- Nb4GaC3 in #194, +1.6% biaxial strain in the (0001) plane, other dimensions held: DFT-r2SCAN calculated VBM–CBM gap 0.00 eV